First-principles data

Task: estimate the GGA-PBEsol result for Co₃Si₃Ge (Cm) (remark: doubtful: the cell and its end members may not have kept one structure).
Answer: mixing energy relative to Co₃Ge₄ and Co₃Si₄ in the C2/m structure -0.790 meV per atom

Q: What does RPA@r2SCAN give for Co₃SiGe₃ (Cm) (remark: doubtful: the cell and its end members may not have kept one structure)?
A: The mixing energy relative to Co₃Ge₄ and Co₃Si₄ in the C2/m structure is 7.175 meV per atom.